DFT results

Mg2BVO6 (R3), -1.5% uniaxial strain along [11-20]; PET-MAD-S 1.6 (machine-learned potential); mean atomic volume: 9 Å^3/atom